Simulation summary

When La$_{4}$NiAu (P2$_{1}$/m, No. 11) is calculated with r2SCAN, the density of states at the Fermi level with spin-orbit coupling is 0.89 per eV per atom.
When Nb14RhIr (Cmmm) is calculated with r2SCAN, the density of states at the Fermi level with spin-orbit coupling is 0.84 per eV per atom and the SOC-corrected cohesive energy is 6.47 eV/atom.
When V$_{2}$IrB$_{2}$ (Pnnm, No. 58) is calculated with r2SCAN, the density of states at the Fermi level with spin-orbit coupling is 0.49 per eV per atom and the SOC-corrected cohesive energy is 6.36 eV/atom.
When La$_{4}$AuAl$_{12}$ (Im-3m, No. 229) is calculated with r2SCAN, the density of states at the Fermi level with spin-orbit coupling is 0.39 per eV per atom.
When MgOs3B4 (Cmcm) is calculated with r2SCAN, the density of states at the Fermi level with spin-orbit coupling is 0.30 per eV per atom and the SOC-corrected cohesive energy is 6.47 eV/atom.
When Y$_{6}$NiSn$_{2}$ (P-62m, No. 189) is calculated with r2SCAN, the density of states at the Fermi level with spin-orbit coupling is 0.62 per eV per atom.
When InSn$_{5}$ (P-1, No. 2) is calculated with r2SCAN, the density of states at the Fermi level with spin-orbit coupling is 0.45 per eV per atom.
When Y$_{3}$Mg$_{3}$Au$_{2}$Ga (P-62m, No. 189) is calculated with r2SCAN, the density of states at the Fermi level with spin-orbit coupling is 0.67 per eV per atom.
We ran r2SCAN on HfZr$_{6}$Ti$_{2}$ (P6/mmm, No. 191) and found that its density of states at the Fermi level with spin-orbit coupling is 0.89 per eV per atom and its SOC-corrected cohesive energy is 5.39 eV/atom.
We ran r2SCAN on Y$_{2}$NiPt$_{3}$Si$_{4}$ (P-4m2, No. 115) and found that its density of states at the Fermi level with spin-orbit coupling is 0.48 per eV per atom and its SOC-corrected cohesive energy is 5.77 eV/atom.
When ScHf$_{5}$Si$_{4}$ (P4/m, No. 83) is calculated with r2SCAN, the density of states at the Fermi level with spin-orbit coupling is 0.69 per eV per atom and the SOC-corrected cohesive energy is 6.09 eV/atom.
We ran r2SCAN on V$_{2}$WCr$_{2}$ (Cmcm, No. 63) and found that its density of states at the Fermi level with spin-orbit coupling is 0.73 per eV per atom and its SOC-corrected cohesive energy is 4.73 eV/atom.